DFT results

At the r2SCAN+rVV10 level, CH3 adsorbed on Si0.5Ge0.5(100)-(2×1), with one H on each dimer atom (coverage 0.82 per nm², reacted: CH4 (with H from the surface, unbound)) (remark: not checked against measurements; one random arrangement of the alloy; other products may be lower) shows a reactive adsorption energy E_ads vs. gas-phase adsorbate (more negative = stronger binding) of -1.61 eV.
According to CCSD(T)//ωB97X-D3(BJ), the gas-phase dissociation ScCl2 → ScCl + Cl (remark: not checked against measurements; a ground state's spin is unsure) has a bond dissociation energy at 0 K of 4.82 eV.
At the DFT (r2SCAN) level, interstitial H in amorphous Ga-Zn-O with an Ga/Zn atomic ratio of 1/5 (N = 150 atoms, sample 4) (remark: a learned potential made the glass; not checked against measurements) shows a mean energy over all O sites relative to the most stable form found, charge +1 of 0.72 eV and a σ(E) across all O sites at charge +1 of 0.32 eV.
At the PBEsol on rescaled r2SCAN geometries level, C at a vacancy trap site in W [Im-3m, No. 229] (remark: not checked against measurements) shows a log10 of the vacancy concentration per host atom required to trap 50% of the C at 100 °C of -30.0, a log10 of the vacancy concentration per host atom required to trap 50% of the C at 400 °C of -16.8 and a log10 of the vacancy concentration per host atom required to trap 50% of the C at 800 °C of -10.7.